* amorphous InGaZnO4 of low density (4.75 g/cm³), In atom (bonded to 4 O at 2.00 to 2.08 Å), defect-free, quenched sample 3: HSE06 on r²SCAN geometries (remark: such values missed their lab check, which had only other elements; a learned potential made the glass; the sign means little, as η is near 1) C_Q (e²qQ/h) of ¹¹⁵In -249 MHz
* alpha-As2Te3 in C2/m, I on Te's site, on the 4i site with 3 As neighbours at a mean 2.82 Å: r²SCAN+rVV10 nearest-neighbour distance d_NN of I (neighbour: As), charge +1 2.72 Å, I displacement from the ideal lattice site, charge state +1 0.08 Å, nearest-neighbour distance d_NN of I (neighbour: As), charge -1 3.05 Å, I displacement from the ideal lattice site, charge state -1 0.12 Å